First-principles data

Formula	Case	Theory	Remark	Result
isolated neutral Ga–Re atom pair	Φ = V/VC, with VC the bare-nucleus Coulomb repulsion, lowest electronic state found	scalar-relativistic r²SCAN	not checked against measurements	screening function χ at an internuclear separation of 0.35 Å 0.0844; screening function χ at an internuclear separation of 0.4 Å 0.0653; screening function χ at an internuclear separation of 0.45 Å 0.0516; screening function χ at an internuclear separation of 0.5 Å 0.0412; screening function χ at an internuclear separation of 0.6 Å 0.0261; screening function χ at an internuclear separation of 0.7 Å 0.0166
isolated neutral K–Pb atom pair	Φ = V/VC, with VC the bare-nucleus Coulomb repulsion, lowest electronic state found	scalar-relativistic r²SCAN	not checked against measurements; lacks spin-orbit coupling, which matters here	screening function χ at an internuclear separation of 1 Å 0.00845; screening function χ at an internuclear separation of 1.1 Å 0.00629; screening function χ at an internuclear separation of 1.2 Å 0.00472; screening function χ at an internuclear separation of 1.3 Å 0.00355; screening function χ at an internuclear separation of 1.4 Å 0.00266; screening function χ at an internuclear separation of 1.5 Å 0.00200
isolated neutral K–La atom pair	Φ = V/VC, with VC the bare-nucleus Coulomb repulsion, lowest electronic state found	scalar-relativistic r²SCAN	not checked against measurements; r2SCAN's free La atom has a configuration that isn't the lowest in CCSD(T)	screening function χ at an internuclear separation of 1 Å 0.0116; screening function χ at an internuclear separation of 1.1 Å 0.00867; screening function χ at an internuclear separation of 1.2 Å 0.00645; screening function χ at an internuclear separation of 1.3 Å 0.00493; screening function χ at an internuclear separation of 1.4 Å 0.00378; screening function χ at an internuclear separation of 1.5 Å 0.00291
isolated neutral Nb–Sn atom pair	Φ = V/VC, with VC the bare-nucleus Coulomb repulsion, lowest electronic state found	scalar-relativistic r²SCAN	not checked against measurements	screening function χ at an internuclear separation of 2.4 Å -0.000134
isolated neutral B–Rh atom pair	Φ = V/VC, with VC the bare-nucleus Coulomb repulsion, lowest electronic state found	scalar-relativistic r²SCAN	not checked against measurements	screening function χ at an internuclear separation of 0.125 Å 0.398; screening function χ at an internuclear separation of 0.15 Å 0.345; screening function χ at an internuclear separation of 0.2 Å 0.272; screening function χ at an internuclear separation of 0.25 Å 0.218; screening function χ at an internuclear separation of 0.3 Å 0.172; screening function χ at an internuclear separation of 0.35 Å 0.137
isolated neutral S–La atom pair	Φ = V/VC, with VC the bare-nucleus Coulomb repulsion, lowest electronic state found	scalar-relativistic r²SCAN	not checked against measurements	screening function χ at an internuclear separation of 0.6 Å 0.0413; screening function χ at an internuclear separation of 0.7 Å 0.0289; screening function χ at an internuclear separation of 0.8 Å 0.0212; screening function χ at an internuclear separation of 0.9 Å 0.0161
an isolated pair of neutral Si and Ba atoms	lowest electronic state found, the interaction energy over the bare nuclei's repulsion	scalar-relativistic r²SCAN	not checked against measurements	screening function χ at an internuclear separation of 2 Å 0.000219; screening function χ at an internuclear separation of 2.2 Å -9.93e-05; screening function χ at an internuclear separation of 2.4 Å -0.000310
an isolated pair of neutral Te and Ba atoms	lowest electronic state found, the interaction energy over the bare nuclei's repulsion	scalar-relativistic r²SCAN	not checked against measurements	screening function χ at an internuclear separation of 0.8 Å 0.0152; screening function χ at an internuclear separation of 0.9 Å 0.0110; screening function χ at an internuclear separation of 1 Å 0.00802; screening function χ at an internuclear separation of 1.1 Å 0.00596; screening function χ at an internuclear separation of 1.2 Å 0.00451; screening function χ at an internuclear separation of 1.3 Å 0.00344
isolated neutral Ni–Pt atom pair	Φ = V/VC, with VC the bare-nucleus Coulomb repulsion, lowest electronic state found	scalar-relativistic r²SCAN	not checked against measurements	screening function χ at an internuclear separation of 0.8 Å 0.0109; screening function χ at an internuclear separation of 0.9 Å 0.00727
isolated neutral Pd–La atom pair	Φ = V/VC, with VC the bare-nucleus Coulomb repulsion, lowest electronic state found	scalar-relativistic r²SCAN	not checked against measurements; r2SCAN's free La atom has a configuration that isn't the lowest in CCSD(T)	screening function χ at an internuclear separation of 1.1 Å 0.00463; screening function χ at an internuclear separation of 1.2 Å 0.00308; screening function χ at an internuclear separation of 1.3 Å 0.00203; screening function χ at an internuclear separation of 1.4 Å 0.00131; screening function χ at an internuclear separation of 1.5 Å 0.000813; screening function χ at an internuclear separation of 1.6 Å 0.000465
isolated neutral Cd–I atom pair	Φ = V/VC, with VC the bare-nucleus Coulomb repulsion, lowest electronic state found	scalar-relativistic r²SCAN	not checked against measurements	screening function χ at an internuclear separation of 0.35 Å 0.0894; screening function χ at an internuclear separation of 0.4 Å 0.0712; screening function χ at an internuclear separation of 0.45 Å 0.0581; screening function χ at an internuclear separation of 0.5 Å 0.0480; screening function χ at an internuclear separation of 0.6 Å 0.0327; screening function χ at an internuclear separation of 0.7 Å 0.0222
an isolated pair of neutral In and Cs atoms	lowest electronic state found, the interaction energy over the bare nuclei's repulsion	scalar-relativistic r²SCAN	not checked against measurements	screening function χ at an internuclear separation of 0.8 Å 0.0157; screening function χ at an internuclear separation of 0.9 Å 0.0112; screening function χ at an internuclear separation of 1 Å 0.00795; screening function χ at an internuclear separation of 1.1 Å 0.00568; screening function χ at an internuclear separation of 1.2 Å 0.00413; screening function χ at an internuclear separation of 1.3 Å 0.00306